Q: What does rev-vdW-DF2 give for monoclinic gallium sesquisulfide (space group Cc) (-1.5% axial strain in the [010] direction)?
A: The theoretical smallest direct gap is 1.695 eV.
As measured, unstrained Ga2S3 (α, monoclinic, Cc) has an optical gap of 3.44 eV.

Task: estimate the MN12-SX result for Ba2LaNbO6 (space group I4/m).
Answer: theoretical smallest direct gap 4.877 eV